Calculated properties

* Al-terminated Ni₂Al₃(10-11) with adsorbed Al(CH₃CH(CH₂)CH₃)2(CH₂CHCH₂): RPBE//rev-vdW-DF2 (remark: the same calculation in rev-vdW-DF2 missed its lab check on binding energies; some starts fell apart, so it may be short-lived) ΔG_ads (harmonic approximation, 200 °C, 10 Pa) 0.69 eV, ΔG_ads (harmonic approximation, 300 °C, 10 Pa) 1.01 eV, ΔG_ads (harmonic approximation, 400 °C, 10 Pa) 1.32 eV
* CH₃CH(CH₃)NCHCH₃ on the Al-terminated (100) surface of NiAl: rev-vdW-DF2 (remark: this method missed its lab check on binding energies) ΔG_ads (harmonic approximation, 200 °C, 10 Pa) -0.99 eV, ΔG_ads (harmonic approximation, 300 °C, 10 Pa) -0.70 eV, ΔG_ads (harmonic approximation, 400 °C, 10 Pa) -0.41 eV
* Al(N(CH3)2)2(MeCp) adsorbed on Al-terminated D023-ZrAl3(110): optB88-vdW//rev-vdW-DF2 (remark: the same calculation in rev-vdW-DF2 missed its lab check on binding energies) ΔG_ads (harmonic approximation, 200 °C, 10 Pa) -1.38 eV, ΔG_ads (harmonic approximation, 300 °C, 10 Pa) -1.03 eV, ΔG_ads (harmonic approximation, 400 °C, 10 Pa) -0.68 eV
* c-C(CH₂CH₃)CH₂CH₂CH₂CH on RuAl(110) with mixed Al/Ru termination: r2SCAN+rVV10//rev-vdW-DF2 (remark: the same calculation in rev-vdW-DF2 missed its lab check on binding energies; the slab's lower magnetic state isn't used) ΔG_ads (harmonic approximation, 200 °C, 10 Pa) -0.25 eV, ΔG_ads (harmonic approximation, 300 °C, 10 Pa) 0.04 eV, ΔG_ads (harmonic approximation, 400 °C, 10 Pa) 0.32 eV
* SiF₃CH₃ adsorbed on the Pt(111) surface: r2SCAN+rVV10//rev-vdW-DF2 (remark: the same calculation in rev-vdW-DF2 missed its lab check on binding energies) ΔG_ads (harmonic approximation, 200 °C, 10 Pa) 0.69 eV, ΔG_ads (harmonic approximation, 300 °C, 10 Pa) 0.91 eV, ΔG_ads (harmonic approximation, 400 °C, 10 Pa) 1.13 eV
* adsorbed SiI₃N(CH₃)₂ on the silicon-terminated (210) surface of HfSi (indexed with b < c < a): rev-vdW-DF2 (remark: this method missed its lab check on binding energies; an adsorbate has partly split; some starts fell apart, so it may be short-lived) ΔG_ads (harmonic approximation, 200 °C, 10 Pa) -1.14 eV, ΔG_ads (harmonic approximation, 300 °C, 10 Pa) -0.86 eV, ΔG_ads (harmonic approximation, 400 °C, 10 Pa) -0.59 eV